Task: estimate the TASK result for H interstitial near the amorphous SiO₂/amorphous InGaZnO₄ interface (depth of 1.9 Å in amorphous InGaZnO₄ from interface 2, 1 O neighbor(s) in charge state +1, 1 O neighbor(s) in charge state -1) (remark: one site in one model; the glass itself may hold the carrier; the H stays a proton, with its electrons on the stack's own atoms; the same calculation in HSE06 missed its lab check).
Answer: (+1/-1) charge transition level above the VBM of amorphous InGaZnO₄ 2.44 eV